Calculations on tetragonal Pt₂IrCe (P4/mmm) with r2SCAN yield a shear modulus G of 71 GPa and a Young's modulus E of 190 GPa.
With r2SCAN, we obtain for tetragonal AlGdCaO₄ (I4mm) a shear modulus G of 111 GPa and a Young's modulus E of 276 GPa.
Calculations on SnS2 (Fd-3m) with r2SCAN yield a magnetic moment of 0.00 μB/atom.
With HSE06, we obtain for rhombohedral LaRbSe₂ (R3̄m) a computed energy gap of 3.01 eV.